Simulation summary

## trimolybdenum phosphide [I-42m]
DFT (PBE) results
lattice parameter along the a axis: 9.833 angstrom
lattice parameter c: 4.844 angstrom
ρ_calc: 9.043 g cm⁻³
mean nearest-neighbor separation: 2.474 angstrom
min. Mo–1NN distance: 2.441 angstrom
longest Mo bond length in the first coordination shell: 3.195 angstrom
lab value: a = 9.794, c = 4.827 Å (α-V3S type), density 9.07 g/cm³ (α-V3S type, 298 K)

## Na2H2SbCl [Pm], at 4 GPa
GLLB-SC results
electron band mass: 0.18 m_e

## W2MoSi6 [C222], -1% biaxial strain in the (010) plane
PET-MAD-S 1.6 (machine-learned potential) results
strain energy per atom: 4.067 meV/atom
average in-plane stress (tensile positive): -4.914 GPa

## ordered In0.25Ga0.75Te [P3m1]
PBE+D3(BJ) results
volume: 31.0 Å³/atom

## In2NP [P-4m2]
PET-MAD-S 1.6 (machine-learned potential) results
C44: 43.99 GPa
Hill-averaged Poisson ratio: 0.325
theoretical Vickers hardness (Hv, empirical model): 5.461 GPa
polycrystalline longitudinal sound velocity: 4.971 km s⁻¹
aggregate shear-wave velocity VS: 2.529 km s⁻¹
Debye temperature from elastic constants: 310.0 K

## fcc titanium, +1.5% (110) biaxial strain
DFT (PBE) results
ρ_calc: 4.508 g cm⁻³
mean nearest-neighbor separation: 2.867 angstrom
min. Ti–1NN distance: 2.867 angstrom
longest Ti bond length in the first coordination shell: 2.949 angstrom
lattice strain Δd/d0 of the (110) planes: -1.304 %
lab value: unstrained Ti (P63/mmc): density 4.5 g/cm³ (298 K)

## ordered SrZr0.5Ti0.5O3 [Pmm2], at 6 GPa
WC results
remark: doubtful
direction-averaged hole mass mh (harmonic mean): 1.293 m_e

## SnGe2Se2Te [P3m1], ε_[11-20] = -0.75%, uniaxial
CHGNet 0.3.0 (machine-learned potential) results
remark: doubtful: it relaxed to a cell whose proportions differ from the given one's by over 8%
strain energy per atom: -16.20 meV/atom
σ_uniaxial (tensile > 0): -0.147 GPa

## ordered W0.5Mo0.5Te2 [P-6m2]
GW (G₀W₀@LDA) results
calculated energy gap: 1.08 eV

## Sc3Ga2AlN6 (scandium gallium aluminum nitride) [Cm]
DFT (PBE) results
min. Sc–1NN distance: 2.053 angstrom
longest Sc bond length in the first coordination shell: 2.126 angstrom

## Sr2TiSnO6 (strontium titanium tin oxide) [I4/m], ε_[001] = +2%, uniaxial
SevenNet-l3i5 (machine-learned potential) results
volume: 13.1 Å³/atom

## Pt3TeS2Se3, sheet, +1% biaxial strain in its plane
DFT-LDA results
VBM depth below vacuum: 5.88 eV